Simulation summary

r2SCAN gives Ag substituting for Cu in LiBeIrCu (F-43m) (1 in 8) a density of states within about 0.4 eV of the Fermi level of 0.248 states/eV per atom.
SevenNet-0 (machine-learned potential) predicts that an AgCu₂Sn(010) slab (P2₁/m) (slab thickness = 9.0 Å) has a surface energy of 0.73 J/m².
HSE06 gives rutile (TiO₂) a calculated widest gap near the Fermi level of 3.382 eV and a calculated gap between filled and empty levels of 3.382 eV. Experiment gives it a band gap of 3.0 eV (rutile, bulk).
WC gives an ordered In₀.₅Al₀.₅P₀.₅Sb₀.₅(112̄0) slab (P3m1) (slab thickness = 4.3 Å) an ionization potential of 5.39 eV.